Calculated properties

## TiNbV₂N₄ (P3m1, No. 156)
PBEsol results
B_0: 266 GPa

## PbCdSn2S4 (C2/m)
HSE06 results
computed band-gap energy: 0.97 eV

## BaZrN₂ (P4/nmm, No. 129), under an applied pressure of 8 GPa
r2SCAN results
V/N: 17.1 Å3/atom

## YGaCO (R-3m, No. 166)
r2SCAN results
formation energy: -1.56 eV/atom

## LaYMo₂N₆ (Amm2, No. 38), (010) biaxial strain, ε = -1.5%
PBEsol results
remark: doubtful
average high-frequency dielectric constant: 10.16
long-wavelength index of refraction (isotropic average): 3.188

## gallium tantalate (I4₁md, No. 109)
MN12-SX results
computed minimum vertical band gap: 4.283 eV

## ordered CaCuP₀.₅As₀.₅ (P-6m2, No. 187)
BLYP results
remark: doubtful: the gap is so narrow that the bands may be crossed or inverted
computed band-gap energy: 0.13 eV

## Pd₆Ge₂Si (P-62m, No. 189)
optPBE-vdW results
formation energy: -0.54 eV/atom

## Cs4TlI4Cl (I4)
PBEsol results
V/N: 50.6 Å3/atom

## BaMgPd₂Zn₂ (P-3m1, No. 164)
LDA results
formation energy: -0.50 eV/atom

## AlHF2 (C2/c)
PBEsol results
V/N: 10.5 Å3/atom

## Zn₂Cu (P4/nmm, No. 129), (001) biaxial strain, ε = -3.6%
r2SCAN results
cell length a: 2.708 angstrom
unit-cell edge length c: 10.63 angstrom
density: 8.274 g/cm3
mean nearest-neighbor separation: 2.577 angstrom
d_min(Cu–first shell): 2.506 angstrom
longest Cu bond length in the first coordination shell: 2.708 angstrom
experimental value: unstrained Zn2Cu (danbaite, cubic): density 7.36 g/cm³ (calculated from cell, X-ray)

## ZnMoN₂ (P6₃mc, No. 186)
PBEsol results
cell length a: 2.897 angstrom
unit-cell edge length c: 11.39 angstrom
density: 7.592 g/cm3
mean nearest-neighbor separation: 1.981 angstrom

## Cs₂MoOI₅ (I4mm, No. 107)
SCAN0 results
remark: not the ground state
computed band-gap energy: 2.70 eV

## Mg3ZnSi4O12 (C2)
PBEsol results
formation energy: -2.69 eV/atom

## LaCuSi (P6₃/mmc, No. 194)
r2SCAN results
remark: without LO-TO splitting
highest optical phonon frequency at Γ: 282 cm^-1

## RbNaZn2P2 (P4mm)
r²SCAN+D4 results
remark: doubtful
average high-frequency dielectric constant: 7.485
long-wavelength index of refraction (isotropic average): 2.736

## Ti₂CuSn (P4/mmm, No. 123)
LAK results
formation energy: -0.15 eV/atom

## BaCaZnAs₂ (Cmc2₁, No. 36)
mBEEF results
average electron effective mass: 0.32 m₀

## K2PtSeS (C2/c)
r2SCAN results
formation energy: -1.10 eV/atom

## SrPbHf₂S₆ (Imm2, No. 44)
r2SCAN results
remark: doubtful
average electron effective mass: 0.41 m₀

## BeZnI3Br (P1)
r²SCAN+D3(BJ) results
average electron effective mass: 0.83 m₀

## TiMo₅Pt₂ (P-4m2, No. 115)
r2SCAN results
average DOS within approximately ±0.2 eV of the Fermi level: 1.047 states/eV per atom

## ordered BeSiP₀.₅Sb₁.₅ (C2, No. 5), same cell size and shape as Be₂Si₂PAs₃
HSE06 results
mean nearest-neighbor separation: 2.149 angstrom
⟨d_NN⟩ (Sb site, 4-fold coordination): 2.353 angstrom

## Cs₂AgRhCl₆ (Fm-3m, No. 225)
PBEsol results
softest optical mode frequency at q = 0 (negative if unstable): 53.70 cm^-1

## PbB2ZrS5O (P1)
r2SCAN results
average high-frequency dielectric constant: 7.032
long-wavelength index of refraction (isotropic average): 2.652

## HfZrIn (P4/nmm, No. 129), (110) biaxial strain, ε = -2.4%
PET-OMat-S (machine-learned potential) results
remark: without LO-TO splitting
highest optical phonon frequency at Γ: 198 cm^-1

## SnGe₂S₅Te (P1, No. 1), same cell size and shape as Hf₂SnS₅Te
r²SCAN+D3(BJ) results
remark: without LO-TO splitting
highest optical phonon frequency at Γ: 332 cm^-1

## ordered Cs₀.₂₅K₀.₇₅Cl (Cmmm, No. 65)
PBEsol results
computed band-gap energy: 4.90 eV

## BaCu2 (Fd-3m)
r2SCAN results
average DOS within approximately ±0.2 eV of the Fermi level: 0.331 states/eV per atom
intraband plasma frequency ω_p (isotropic average): 2.490 eV
mean ρ_0 × λ over crystal directions: 32.39 10⁻¹⁶ Ω m²

## LaLuScCd₃ (I4/mmm, No. 139)
PBEsol results
softest optical mode frequency at q = 0 (negative if unstable): 37.78 cm^-1

## ordered ZnZr₀.₅Ti₀.₅ (P4mm, No. 99)
rev-vdW-DF2 results
V/N: 17.0 Å3/atom